Computed values

compound & theory & energy change from the start [eV] \\
\hline
SiO2: α-quartz with 1 F, 1 N and 3 H added, in charge state −1, structure 873466 & PBEsol & -1.04 \\